Formula & Space group & Theory & Remark & Energy relative to the Cmcm structure [meV/atom] \\
\hline
SnS & P63/mmc & WC & doubtful: it includes the strain energy of another functional's geometry & 108.7 \\
H1 Na1 O1 & #57 & PBE+D3 & - & -13.58 \\
O3 Ru1 Sr1 & #74 & SevenNet-0 (machine-learned potential) & - & -32.66 \\
SnTe & F-43m & GGA-PBE & doubtful: it includes the strain energy of another functional's geometry & 234.0 \\